[ωB97M-V/SMD//B3LYP-D4] B-O bond-breaking step in the acid hydrolysis of borosilicate glass by aqueous H3O⁺ (cluster model B(OH)2-OSi(OH)3), 2 additional explicit water molecules, 1 M etchant, associative mechanism (remark: this method missed its lab check; the change with temperature is unreliable; probably too high, as the hydronium must stay beside the bond): ΔG‡ at 80 °C (maximum rise in G from the reactants or any prior minimum) = 75.6 kJ/mol, log10(k_Eyring/s⁻¹) per bond at 80 °C with 1 mol/L etchant = 1.7, ΔG‡ at 160 °C (maximum rise in G from the reactants or any prior minimum) = 90.1 kJ/mol, log10(k_Eyring/s⁻¹) per bond at 160 °C with 1 mol/L etchant = 2.1
[RPBE] diffusion of the pair of substitutional Cu and a vacancy on Ti sites along the Σ5 (210)[001] symmetric tilt grain boundary in rock-salt TiN (remark: not checked against measurements): E_m along [001] = 2.56 eV
[r2SCAN ΔSCF] In-Zn-O in the amorphous phase (In:Zn at. ratio 1:5), Zn atom (neighbours O at 1.91, 1.96 and 2.13 Å; H at 1.79 Å; nearest metal Zn at 2.67 Å; 1.79 Å from the defect) at an O vacancy holding one H (charge -1; as H on metal; the missing O was bonded to 1 In and 3 Zn; nearest metals Zn at 1.8 Å, Zn at 2.0 Å, Zn at 2.2 Å, In at 2.7 Å and Zn at 3.0 Å) (remark: not checked against measurements; a learned potential made the glass; it may ionize in a larger cell; metals trap two of the electrons, and in HSE06 such forms are almost never as stable as charge +1; includes a lasting rearrangement of the glass; without the cell's charged background, about 0.2 eV higher per unit of positive charge): Zn 2p core-level shift (CLS) from the mean Zn binding energy in the pristine film = 0.52 eV
[r²SCAN] β-gallium oxide (C2/m, #12), C at the O position complexed with a missing O atom, 3-fold Ga-coordinated O site (mean distance 1.91 Å) and 4-fold Ga-coordinated O site (mean distance 2.01 Å), total magnetic moment 0 μB for q = 0 and 1 μB for q = -1 (remark: one charge is never the lowest (negative U); such energies were too low in their lab check): vertical photoionization energy for electron emission from charge state -1 = 1.67 eV
[HSE06 on r2SCAN geometries] In-Zn-O in the amorphous phase (In:Zn at. ratio 1:3), In atom (bonded to 5 O; 3.27 Å from the defect) at an O vacancy (charge +2; the missing O was bonded to 1 In and 3 Zn; nearest metals Zn at 2.1 Å, Zn at 2.1 Å, In at 2.5 Å, Zn at 2.8 Å and In at 3.3 Å) (remark: such values missed their lab check, which had only other elements; a learned potential made the glass): nuclear quadrupole interaction constant C_Q(¹¹⁵In) = -98 MHz
[harmonic transition-state theory on RPBE//rev-vdW-DF2] reaction Mo(CH2CHCH2)Cp(CO)2* → Mo(cyclo[CCHCHCHCH])(CH2CHCH2)(CO)2* + H* on Mo(321) precovered with 10.8 H per nm², supercell area of 1.67 nm² (remark: the barrier may be too high, as the path starts above the reactants' lowest state; the barrier may be too low, as DFT didn't follow the whole path; may be too fast, as any rise to the separated fragments isn't counted): log10(reaction probability per collision from the gas) at 300 °C, site blocking by the layer ignored = -14.9
[ωB97X-D3(BJ)] the gas-phase protolysis SiH2(N(CH3)2)(OH) + H2O → SiH(N(CH3)2)(OH)2 + H2: bond length r(Si–H) (reactant 1, reacting bond) = 1.49 Å, Mayer bond order of the reacting Si-H bond in the first reactant = 0.94, Hirshfeld charge q_Si in reactant 1 = 0.41 e, length of the reacting H–O bond in the second reactant = 0.96 Å, H-O Mayer BO (reacting bond, reactant 2) = 1.00
[HSE] wurtzite gallium nitride (P6_3mc, #186), Mn at the Ga position complexed with P at the N position, charge +1, spin 3/2, about Cs symmetry, nucleus: Mn with 3 N at 1.88 to 1.89 Å and 1 P at 2.21 Å, part of the defect and with the most spin (remark: transition-metal guests' couplings missed their lab check; the orbital term is left out, and may be large): principal value of A(⁵⁵Mn) with the smallest absolute value = -55.6 MHz, principal value of A(⁵⁵Mn) with the second-largest magnitude = -61.5 MHz, A(⁵⁵Mn) principal value of largest magnitude = -85.1 MHz, core-polarization contribution to the ⁵⁵Mn isotropic hyperfine constant = -259 MHz
[PBEsol on r2SCAN+rVV10 geometries] Pca2_1 Hf0.5Zr0.5O2(111) ferroelectric capacitor with Ir(111) electrodes under short-circuit boundary conditions, 6 cation planes thick, ordered alloy, fcc Ir strained to fit the film, abrupt single-domain model, polarization counted from cubic fluorite, polarized from bottom to top, with one O vacancy just under cation plane 6 from the bottom (by its place in the cubic fluorite), on a site that is fourfold in the bulk, one per 45 Å², neutral cell (remark: not checked against measurements): vacancy creation energy referred to O2 at 0 K, with no correction = 4.85 eV
[r²SCAN] aluminum arsenide (F-43m, #216), Al-site Cu in the core of the 90° Al-core Shockley partial, Burgers vector 1/6⟨112⟩, line along ⟨110⟩, glide plane (111), core structure: glide set, with the double-period reconstruction, one defect per 16.1 Å of line (remark: not checked against measurements): (+1/0) transition level above the bulk valence band maximum for the defect in bulk material = 0.06 eV, (0/-1) transition level above the bulk valence band maximum for the defect in bulk material = 0.41 eV, (-1/-2) transition level above the bulk valence band maximum for the defect in bulk material = 0.95 eV
[LAK on r2SCAN geometries] amorphous 3:1:1 indium-gallium-zinc oxide, O atom (bonded to 3 In; 3.88 Å from the defect) at an O vacancy (charge 0; the missing O was bonded to 2 In and 2 Zn; nearest metals Zn at 1.5 Å, In at 1.9 Å, In at 2.3 Å, Zn at 2.3 Å and Zn at 3.5 Å) (remark: such values missed their lab check; a learned potential made the glass; it may ionize in a larger cell): ¹⁷O QCC (C_Q) = 3.70 MHz
[r2SCAN+rVV10] SiO2(101) (α-cristobalite, 4.9 single silanols/nm²), band of the bend of CH bonded to two C and Ru (the 2nd highest in wavenumber of 6 such; one mode per cell) at the reacting site after the step O-H* + RuCpEt(CO)2 → O-Ru(C5H5)(CO)2* + C2H6, 1.6 nm² surface cell (remark: not checked against measurements; the product may have lower forms): IR band intensity per simulation cell (electric field along the surface normal) = 0.0 km/mol
[r2SCAN on HSE06 geometries] rutile titanium dioxide, Tc at the Ti position, charge +1, spin 1, about C2 symmetry, nucleus: Tc with 6 O at 1.85 to 2.04 Å, part of the defect and with the most spin (remark: transition-metal guests' couplings missed their lab check; the orbital term is left out, and may be large): A_iso(⁹⁹Tc) = -318 MHz, ⁹⁹Tc dipolar hyperfine constant b (A∥ = a + 2b) = 57.9 MHz
[HISS] cubic yttrium oxide (Ia-3, #206), Co at the Y position, Y site type: 6 × O at mean 2.28 Å, spin polarization 5 μB at q = +3 and 6 μB at q = +2 (remark: the same atoms are lower as another defect; may be a broken-symmetry spin state; the spin is unsure; a lower electronic state was found; such values missed their lab check): spectral width of the emission at T = 0 K (e⁻ capture, initial q = +3) = 0.57 eV
[r2SCAN+rVV10//rev-vdW-DF2] the reaction NiCl2* → NiCl* + Cl* on Ni/Si-terminated NiSi(111) precovered with 2.6 Si per nm², 1.16 nm² cell (remark: this method puts whole depositions too far uphill; it may split as it lands): surface reaction energy ΔE, each adsorbate in its own cell = -0.63 eV
[r²SCAN] Al3 Cu2 (P-3m1, #164), freestanding 0.5 nm thick membrane with (0001) surface orientation, made, 5 atomic layers thick, terminated on each side by Al 0.95 Å above the next Cu plane before relaxation, current in the [1-100] direction at 300 K (remark: not checked against measurements): ballistic conductance divided by width (G_b/W) = 7.41 G₀/nm, G_ballistic/A = 1.15 ×10¹⁵ S/m², conductance per unit cross section relative to bulk in the ballistic limit = 2.06, (σ/τ)/(σ/τ)_bulk at equal constant τ = 2.08